First-principles data

formula, symmetry, method, CIELAB lightness, color coordinate a*, colour coordinate b*, chroma in the CIE L*a*b* colour space
orthorhombic AgY3N, "Imma, #74", r2SCAN, 68, 0.00, -1, 1
monoclinic Y6SbAs2S3, "C2/m, #12", r2SCAN, 53, -3, -11, 11
hexagonal BaSi3, "P63/mmc, #194", r2SCAN, 77, -4, 3, 5
Sc2NiSn6, Cmmm, r2SCAN, 81, 1, 1, 1
MgRh4Zn2In, P4/mmm, r2SCAN, 77, -1, -1, 1
orthorhombic GaIn2Pt2, "Immm, #71", r2SCAN, 79, 0.00, 6, 6
rhombohedral Ni2TiZr, "R-3m, #166", r2SCAN, 78, -1, 6, 6
monoclinic Ni2Mg3La, "C2/m, #12", r2SCAN, 83, -1, 0.00, 1